Calculated properties

HISS predicts that the (100) surface plane of orthorhombic CaNi₂P₄ (space group #70) (5.1 Å film) has a WF of 4.5 eV.

r2SCAN meta-GGA gives the (010) surface plane of orthorhombic GdSn₂ (space group #63) (8.1 Å film) a WF of 4.1 eV.